Within DFT-r2SCAN, a (100) slab of tetragonal AlNi<sub>7</sub> (I4/mmm) (film thickness 3.5 Å) is found to have an E<sub>vac</sub> − E<sub>F</sub> of 4.8 eV.